Computed values

optB88-vdW predicts that CoPdGe (1 0 0) (P4/nmm, No. 129) (8.9 Å thin film) (remark: doubtful: it includes the strain energy of another functional's geometry) has a surface energy of 1.7 J/m². PBE predicts that pyrite-type palladium diselenide (1 0 0) (6.2 Å thin film) (remark: doubtful: it includes the strain energy of another functional's geometry) has a surface energy of 0.1 J/m². PBE gives Nb<sub>2</sub>MnSi<sub>6</sub> (0 0 1) (C222, No. 21) (6.5 Å thin film) a surface energy of 2.0 J/m². LDA predicts that the (10-10) surface of hcp Ru (P63/mmc) (14.1 Å film) (remark: doubtful: it includes the strain energy of another functional's geometry) has a surface energy of 3.6 J/m². MACE-MPA-0 (machine-learned potential) gives ordered Cd<sub>0.5</sub>Hg<sub>0.5</sub>S (11-20) (P3m1, No. 156) (8.3 Å thin film) a surface energy of 0.2 J/m². In experiments on KI (Fm-3m), the surface energy is 0.139 J/m² ((001) face, extrapolated to 0 K, cleavage or contact angle). r²SCAN predicts that the (1 1 0) facet of potassium iodide (KI) (Pm-3m, No. 221) (9.2 Å thin film) (remark: doubtful: it includes the strain energy of another functional's geometry) has a surface energy of 0.2 J/m². LDA predicts that chalcopyrite copper indium diselenide (1 1 0) (10.2 Å thin film) (remark: doubtful: it includes the strain energy of another functional's geometry) has a surface energy of 0.5 J/m². PBE+D3(BJ) gives ordered In<sub>0.5</sub>Ga<sub>0.5</sub>Sb (11-20) (P3m1, No. 156) (4.5 Å thin film) a surface energy of 0.5 J/m². optB86b-vdW gives Pt2Mo-type VNi<sub>2</sub> (0 1 0) (Immm, No. 71) (8.8 Å thin film) (remark: doubtful: it includes the strain energy of another functional's geometry) a surface energy of 3.2 J/m². PET-OMAD-S (machine-learned potential) gives SiWO<sub>4</sub> (1 0 0) (Cmmm, No. 65) (6.4 Å thin film) a surface energy of 1.5 J/m². MACE-MPA-0 (machine-learned potential) gives the (100) surface of ScPO4 (I-4) (8.6 Å film) a surface energy of 0.9 J/m². LDA gives In<sub>3</sub>P<sub>2</sub>Sb (11-20) (P3m1, No. 156) (4.4 Å thin film) (remark: doubtful: it includes the strain energy of another functional's geometry) a surface energy of 0.5 J/m². PET-MAD-S 1.6 (machine-learned potential) predicts that scheelite lutetium orthovanadate (0 0 1) (11.0 Å thin film) has a surface energy of 0.8 J/m². MACE-MPA-0 (machine-learned potential) gives the (1 0 0) facet of chromium niobate (CrNbO<sub>4</sub>) (I-4m2, No. 119) (7.7 Å thin film) a surface energy of 0.7 J/m². LDA gives orthorhombic perovskite scandium aluminate (0 0 1) (9.9 Å thin film) (remark: doubtful: it includes the strain energy of another functional's geometry) a surface energy of 2.3 J/m². PBE gives Pb<sub>2</sub>SnSe<sub>2</sub>Te (0 1 0) (Imm2, No. 44) (12.4 Å thin film) (remark: doubtful: it includes the strain energy of another functional's geometry) a surface energy of 0.1 J/m². r²SCAN gives HfVO<sub>4</sub> (1 1 0) (I4<sub>1</sub>md, No. 109) (9.5 Å thin film) (remark: doubtful: it includes the strain energy of another functional's geometry) a surface energy of 0.9 J/m². PBEsol predicts that the (110) surface of InGaAlP3 (C2221) (10.6 Å film) has a surface energy of 1.3 J/m². PBEsol predicts that AuCuSb<sub>2</sub> (10-10) (P-3m1, No. 164) (14.9 Å thin film) has a surface energy of 0.5 J/m². PET-OMat-S (machine-learned potential) gives L12 ScPd<sub>3</sub> (1 1 1) (Pm-3m, No. 221) (4.6 Å thin film) a surface energy of 1.4 J/m². PBE gives W<sub>2</sub>MoSi<sub>6</sub> (1 0 0) (C2/m, No. 12) (5.9 Å thin film) a surface energy of 2.4 J/m². PBE gives La<sub>2</sub>GaAl<sub>2</sub>As (0 1 0) (Imm2, No. 44) (8.7 Å thin film) (remark: doubtful: it includes the strain energy of another functional's geometry) a surface energy of 1.0 J/m². SevenNet-l3i5 (machine-learned potential) predicts that trirutile-type lithium hexafluorotitanate (0 0 1) (18.1 Å thin film) has a surface energy of 0.2 J/m². In experiments on Bi (phase not stated), the mean surface energy is 0.5 J/m² (513 K). SevenNet-0 (machine-learned potential) predicts that rhombohedral bismuth (11-20) (9.2 Å thin film) has a surface energy of 0.2 J/m². PBEsol predicts that ScIn<sub>3</sub>C<sub>3</sub> (11-20) (P-6m2, No. 187) (5.7 Å thin film) has a surface energy of 1.1 J/m². PBE predicts that the (110) surface of chalcopyrite ZnSnAs2 (I-42d) (6.2 Å film) (remark: doubtful: it includes the strain energy of another functional's geometry) has a surface energy of 0.6 J/m². EAM (force field) predicts that ordered W<sub>0.5</sub>Mo<sub>0.5</sub> (0 1 0) (Cmmm, No. 65) (4.5 Å thin film) has a surface energy of 2.4 J/m². r²SCAN gives the (010) surface of NiAsP (Pca21) (16.7 Å film) a surface energy of 0.9 J/m². MACE-MPA-0 (machine-learned potential) gives the (100) surface of NbAsP (C2/m) (4.0 Å film) a surface energy of 1.4 J/m². WC gives L12 scandium trialuminide (1 1 1) (14.1 Å thin film) (remark: doubtful: it includes the strain energy of another functional's geometry) a surface energy of 1.4 J/m². PET-OMat-S (machine-learned potential) predicts that PtS-type platinum(II) oxide (1 0 1) (8.0 Å thin film) has a surface energy of 0.9 J/m². PET-OMAD-S (machine-learned potential) predicts that In<sub>2</sub>Ga (0 1 0) (Fmmm, No. 69) (11.9 Å thin film) (remark: doubtful) has a surface energy of 0.4 J/m².